1. wurtzite ZnO [P6_3mc, #186], Te at the O position (TeO), charge 0: r2SCAN meta-GGA avg. Bader charge (4 Zn sites, 2.5 Å from defect center) 1.11 e, Zn Bader charge (one atom, 3.2 Å from the defect center) 1.29 e, avg. Bader charge (3 O sites, 3.3 Å from defect center) -1.27 e, avg. Bader charge (7 O sites, 3.4 Å from defect center) -1.27 e, O Bader charge (one atom, 5.1 Å from the defect center) -1.29 e
2. pristine surface of amorphous InGaZnO4, surface Zn atom (bonded to 3 O, and to O of the adsorbate; 1.6 Å below the adsorbate-free surface's top heavy atom) beside reacted acetic acid (split into C2H3O2 (on In and Zn) and H (on O)), coverage 0.86 per nm²: r2SCAN on r2SCAN+rVV10 geometries (remark: one small patch, and a learned potential made the glass; other products may be lower) Bader effective charge of zinc in the ground state 1.33 e, Bader charge of Zn with the core hole (hole charge included) 1.91 e